First-principles data

CaLa$_{3}$Pt$_{3}$ in R$\bar{3}$ by DFT (r2SCAN) → electronic density of states at the Fermi level N(E$_{F}$) 0.71 per eV per atom
MgPdCuAl in F$\bar{4}$3m by DFT (r2SCAN) → electronic density of states at the Fermi level N(E$_{F}$) 0.28 per eV per atom
Na3Sc2PaTe6 in C2/m by r2SCAN+rVV10 → electronic density of states at the Fermi level N(E$_{F}$) 0.55 per eV per atom
Ti$_{6}$ZnC$_{4}$ in Cmcm by DFT (r2SCAN) → electronic density of states at the Fermi level N(E$_{F}$) 0.35 per eV per atom
Nb$_{2}$IrZn in Pmmm by DFT (r2SCAN) → electronic density of states at the Fermi level N(E$_{F}$) 0.55 per eV per atom
Ba$_{2}$Zn$_{15}$In$_{2}$ in R$\bar{3}$m by DFT (r2SCAN) → electronic density of states at the Fermi level N(E$_{F}$) 0.20 per eV per atom
SrY$_{2}$Mg$_{3}$ in P4/mmm by DFT (r2SCAN) → electronic density of states at the Fermi level N(E$_{F}$) 0.87 per eV per atom
BaMgPdZn$_{2}$ in Imm2 by DFT (r2SCAN) → electronic density of states at the Fermi level N(E$_{F}$) 0.47 per eV per atom
Ba$_{2}$Ca$_{2}$Ni$_{3}$C$_{5}$ in C2/m by DFT (r2SCAN) → electronic density of states at the Fermi level N(E$_{F}$) 0.16 per eV per atom
MnFe$_{3}$Co$_{4}$ in P4/mmm by DFT (r2SCAN) → electronic density of states at the Fermi level N(E$_{F}$) 0.17 per eV per atom
Y$_{2}$RhZn$_{2}$ in C2/c by DFT (r2SCAN) → electronic density of states at the Fermi level N(E$_{F}$) 0.76 per eV per atom
VPdSi in Pnma by DFT (r2SCAN) → electronic density of states at the Fermi level N(E$_{F}$) 0.095 per eV per atom
La$_{4}$O$_{2}$Se$_{3}$ in C2/m by DFT (r2SCAN) → electronic density of states at the Fermi level N(E$_{F}$) 0.36 per eV per atom
Mn$_{2}$Pd$_{3}$Al in P2/m by DFT (r2SCAN) → electronic density of states at the Fermi level N(E$_{F}$) 0.33 per eV per atom
Cu6Au5Zn in Immm by DFT (r2SCAN) → electronic density of states at the Fermi level N(E$_{F}$) 0.27 per eV per atom
CaLa3Rh in Pm-3m by DFT (r2SCAN) → electronic density of states at the Fermi level N(E$_{F}$) 1.43 per eV per atom